Calculated properties

crystal & case & functional & remark & ¹⁷O quadrupole coupling C_Q (eQV_zz/h) [MHz] \\
\hline
amorphous InGaZnO4 of low density (5.24 g/cm³) & O atom (bonded to 1 In and 2 Zn; 3.18 Å from the defect) at an O vacancy holding two H (charge 0; as two H on metals; the missing O was bonded to 2 In and 2 Zn; nearest metals Zn at 2.1 Å, In at 2.2 Å, Zn at 2.6 Å, In at 3.2 Å and Ga at 3.4 Å) & HSE06 on r2SCAN geometries & such values missed their lab check; a learned potential made the glass; includes a lasting rearrangement of the glass & 4.75 \\